r²SCAN+U gives Cs3NpF7 [Cm] a sizes of spin moments (with spin-orbit coupling, Np) of 2.48 μB and a net spin moment (with spin-orbit coupling) of 2.87 μB per formula unit.
r2SCAN predicts that Ag₃AuSn₆ [P2₁/c] has a states at the Fermi level of 0.42 per eV per atom.
r2SCAN predicts that Sr₃NiGa₁₀ [Pmmm] has a mean interband ε2 from 800 to 2500 nm of 30.
r2SCAN predicts that La₃TiO₄Cl₅ [Pnma] has a hole mass (along b) of 1.0 m_e, a hole mass (along a) of 3.1 m_e and a hole mass (along c) of 3.4 m_e.
r2SCAN gives Zr₂Cu₃Zn₄ [Fmmm] a reflectance (450 nm) of 58 %, a reflectance (550 nm) of 62 %, a reflectance (633 nm) of 63 % and a reflectance (650 nm) of 62 %.
r²SCAN shifted to the HSE06 gap predicts that alpha-Mg₂C₃ has a calculated onset above band gap of 1.14 eV, an onset of direct absorption at 10 per μm of 3.86 eV, a direct absorption at 589 nm of 0.00 per μm and an efficiency of an ideal solar cell 0.5 μm thick by direct absorption of 0.6 %.
r2SCAN gives TiNb2Ga4 [I4/mmm] a reflectance (450 nm) of 51 %, a reflectance (550 nm) of 51 %, a reflectance (633 nm) of 52 % and a reflectance (650 nm) of 52 %.
r2SCAN predicts that ZrFe₄Ni [F4̄3m] has a reflectance (450 nm) of 54 %, a reflectance (550 nm) of 60 %, a reflectance (633 nm) of 66 % and a reflectance (650 nm) of 66 %.
r²SCAN+rVV10 shifted to the HSE06 gap gives C₁₁H₁₃N₃O₉Zn [P1̄] an onset of direct absorption at 1 per μm of 4.74 eV, a calculated onset above band gap of 0.11 eV, an onset of direct absorption at 10 per μm of 4.96 eV, a direct absorption at 589 nm of 0.00 per μm and an efficiency of an ideal solar cell 0.5 μm thick by direct absorption of 0.0 %.
r2SCAN gives Pd₅GaSe [P4/mmm] a shear modulus of 40.8 GPa, a Young's modulus of 112 GPa, a Poisson ratio of 0.37, a density of 10.2 g/cm³, a hydrostatic bulk modulus of 147 GPa and a universal anisotropy index of 0.77.
r2SCAN predicts that CaCuAl₄ [Cmcm] has a calculated band gap of 0.0 eV.
HSE06 gives Ta₂VSe₂S₄ [Cm] a calculated least direct gap of 1.02 eV.
r²SCAN shifted to the HSE06 gap predicts that Zn4MnSe5 [Cm] has a calculated onset above band gap of 0.06 eV, an onset of direct absorption at 10 per μm of 3.62 eV, a direct absorption at 589 nm of 0.00 per μm and an efficiency of an ideal solar cell 0.5 μm thick by direct absorption of 10.7 %.
r2SCAN gives Cu₃As [Pm3̄m] a wavelength (dip in reflectance) of 550 nm and a reflectance (dip in reflectance) of 42 %.
r2SCAN predicts that MgZr₃PdPt₂In₂ [Amm2] has an energy of formation of -0.8 eV per atom.
r²SCAN+rVV10 gives Na₄GeSe₄·14H₂O [C2] an energy of formation of -1.1 eV per atom.
r2SCAN predicts that K₂TbNpO₆ [Fm3̄m] has a distance to the next conduction band of 0.80 eV, a hole mass of 2.3 m_e, a hole density of states mass of 23 m_e, an effective density of valence states at 300 K of 2.8e+21 per cm³ and a distance to the next valence band of 0.00 eV.
r²SCAN+rVV10 gives C₂₀H₈S₂ [P2₁/c] a nearest neighbours (C–H) of 1.08 Å, a nearest neighbours (C–C) of 1.38 Å and a nearest neighbours (C–S) of 1.77 Å.
r2SCAN predicts that Ag₂AuF₆ [P2₁/c] has an electrons per atom (filled shells, Ag 4d) of 9.6, a band centre from the Fermi level (filled shells, Ag 4d) of -2.02 eV, an electrons per atom (filled shells, Au 5d) of 8.7, a band centre from the Fermi level (filled shells, Au 5d) of -4.23 eV, an electrons per atom (filled shells, F 2p) of 5.6 and a band centre from the Fermi level (filled shells, F 2p) of -4.25 eV.
HSE06 gives TlSr₃RhO₆ [R3̄c] a calculated least direct gap of 2.05 eV, a calculated band gap with spin-orbit coupling of 1.91 eV and a calculated least direct gap with spin-orbit coupling of 1.98 eV.
r²SCAN+rVV10 gives Ba2YGaS5 [Cmc21] an energy of formation of -2.1 eV per atom.
r2SCAN predicts that Ni₅SnP [P4/mmm] (remark: metallic, and in good metals electrons carry most of the heat) has a bulk over shear modulus of 2.86, a longitudinal sound speed of 5.73 km/s, a transverse sound speed of 2.80 km/s, a mean sound speed of 3.14 km/s, a Debye temperature of 407 K and a minimum lattice thermal conductivity of 1.2 W/(m K).
r2SCAN gives La₂MgPd₄Ge₃ [P4̄m2] a resistivity times mean free path along worst axis of 42.9 ×10⁻¹⁶ Ω m².
r²SCAN+SOC gives La3AgSnS7 [P63] a valence spin splitting of 29 meV and a conduction spin splitting of 8 meV.
r2SCAN gives PaTcH₅ [Immm] a nearest neighbours (Tc–H) of 1.73 Å and a nearest neighbours (Pa–H) of 2.31 Å.
r²SCAN+rVV10 gives C6H9NO6 [Cc] a calculated least direct gap of 5.37 eV.
r2SCAN predicts that Zr₂Se₂S [C2/m] has a volume of 22 Å³ per atom.
r²SCAN+U+rVV10 predicts that MnGa₂Br₆Cl₂ [C2/m] has an electron density of states mass of 0.56 m_e, an effective density of conduction states at 300 K of 1.1e+19 per cm³, a distance to the next conduction band of its spin of 0.43 eV, a hole mass of 4.1 m_e, a hole density of states mass of 5.0 m_e and an effective density of valence states at 300 K of 2.8e+20 per cm³.
r2SCAN predicts that CuInGa₃ [P2₁/m] has a reflectance (450 nm) of 83 %, a reflectance (550 nm) of 83 %, a reflectance (633 nm) of 83 % and a reflectance (650 nm) of 83 %.
r²SCAN+U gives ScV₂O₄ [I4₁/amd] a volume of 11 Å³ per atom.
r²SCAN shifted to the HSE06 gap gives Na₂UN₃ [C2/m] a refractive index at long wavelengths of 2.96, an electronic permittivity of 8.73, a refractive index at 589 nm of 2.22, a birefringence at long wavelengths of 1.214, a birefringence at 589 nm of 2.421 and an onset of direct absorption at 1 per μm of 1.08 eV.
r²SCAN+U predicts that LiCoP₂O₇ [P2₁] has a mean electron mass of 6.60 electron masses.